Computed values

formula; case; theory; remark; thermochemical threshold Eth(0 K) [eV]
gas-phase dissociative ionization e⁻ + ReO2(NMe2) → ReO2⁺ + NMe2 + 2 e⁻; -; r2SCAN-D4//ωB97X-D3(BJ); "not checked against measurements; a ground state's spin is unsure"; 13.52
reaction ZrCl4(C2H4)(g) + e⁻ → ZrCl3(C2H4)⁺(g) + Cl(g) + 2e⁻; -; ωB97M-V//ωB97X-D3(BJ); not checked against measurements; 11.21
gas-phase reaction e + TiI → Ti⁺ + I + 2e; -; ωB97M-V//ωB97X-D3(BJ); "not checked against measurements; unsure, as CCSD(T) disagrees; includes a large, rough spin-orbit shift"; 9.44
reaction WFCl3(g) + e⁻ → WFCl2⁺(g) + Cl(g) + 2e⁻; -; B2GP-PLYP-D3(BJ)//ωB97X-D3(BJ); "not checked against measurements; a ground state's spin is unsure"; 12.06
gas-phase dissociative electron attachment e⁻ + SnMe2(iPr) → SnMe2⁻ + iPr; -; PBE0-D3(BJ)//ωB97X-D3(BJ); not checked against measurements; 0.54
reaction BOCl(g) + e⁻ → BCl⁺(g) + O(g) + 2e⁻; -; ωB97M-V//ωB97X-D3(BJ); not checked against measurements; 18.12
gas-phase ion-pair formation e⁻ + InMe(NH2)2 → InMe(NH2)⁺ + NH2⁻ + e⁻; -; CCSD(T)//ωB97X-D3(BJ); not checked against measurements; 8.72
reaction Ga(O)H(g) + e⁻ → GaO⁺(g) + H⁻(g) + e⁻; -; r2SCAN-D4//ωB97X-D3(BJ); not checked against measurements; 12.22
gas-phase dissociative ionization e⁻ + nPrCHO → CH3CH2CH2CO + H⁺ + 2 e⁻; parent molecule: butanal; PBE0-D3(BJ)//ωB97X-D3(BJ); -; 17.28
dissociative electron attachment to gas-phase HOCH2CH2OH yielding H⁻ and HOCHCH2OH; parent molecule: ethylene glycol; CCSD(T)//ωB97X-D3(BJ); not checked against measurements; 3.29
the gas-phase ion-pair formation e⁻ + GaFCl → GaCl⁺ + F⁻ + e⁻; -; r2SCAN-D4//ωB97X-D3(BJ); not checked against measurements; 9.82
dissociative electron attachment to gas-phase CrF4 yielding F⁻ and CrF3; -; CCSD(T)//ωB97X-D3(BJ); "not checked against measurements; some of this molecule's thresholds have a large triples correction"; 0.45
the gas-phase dissociative electron attachment e⁻ + GeOI2 → GeOI + I⁻; -; ωB97M-V//ωB97X-D3(BJ); not checked against measurements; -1.01
reaction MoO2FCl(g) + e⁻ → MoO2F⁺(g) + Cl⁻(g) + e⁻; -; r2SCAN-D4//ωB97X-D3(BJ); not checked against measurements; 10.33
gas-phase ion-pair formation e⁻ + LaMe2(OH) → LaMe2⁺ + OH⁻ + e⁻; -; CCSD(T)//ωB97X-D3(BJ); not checked against measurements; 8.77
gas-phase dissociative electron attachment e⁻ + Si(tBu)Cl2 → Si(tBu)Cl⁻ + Cl; -; B2GP-PLYP-D3(BJ)//ωB97X-D3(BJ); not checked against measurements; 2.48